When a defect pair of a substitutional gallium impurity at the silicon site and a substitutional magnesium impurity at the silicon site in low quartz (SiO2) is calculated with HSE06 (remark: Ga_Si–Mg_Si(-3) may not be converged), the binding energy (positive if they attract) (Ga_Si(-1) + Mg_Si(-2) → Ga_Si–Mg_Si(-3)) is -2.12 eV.
When a Mg3WO6(11-20) slab (space group No. 148) (terminated by O over 2 Mg, from the bulk band edges) is calculated with r2SCAN, the electron affinity is 2.81 eV.
We ran r2SCAN+U on a MnPtF6(01-12) slab (space group No. 148) (terminated by F over 2 F) and found that its empty surface states below conduction bottom is 0.12 eV and its tensile surface stress averaged over directions is 0.4 N/m.
We ran r2SCAN+U on a K2NaMnO4(101) slab (space group No. 70) (terminated by K over Na, from the bulk band edges) and found that its ionization energy is 2.92 eV.
We ran r2SCAN on a defect pair of a substitutional cadmium impurity at the gallium site and a substitutional phosphorus impurity at the nitrogen site in α-GaN (remark: Cd_Ga–P_N(+4) can rearrange into a lower defect; Cd_Ga–P_N(+4) may not be converged; Cd_Ga–P_N can rearrange into a lower defect) and found that its transition level above valence band (+4/0) is -0.08 eV.
When Ca2Ge (space group Fm-3m) is calculated with r2SCAN with HSE06 band edges, the p type limit above valence band is 0.28 eV and the n type limit below conduction band is -1.11 eV.
When a perovskite CaPbO3(010) slab (terminated by O over Pb, from the bulk band edges) is calculated with r2SCAN, the ionization energy is 6.31 eV.
We ran r2SCAN+rVV10 with HSE06 band edges on a substitutional zirconium impurity at the antimony site in tellurantimony (Sb2Te3) and found that its transition level above valence band (+1/0) is 0.43 eV and its transition level below conduction band (+1/0) is 0.00 eV.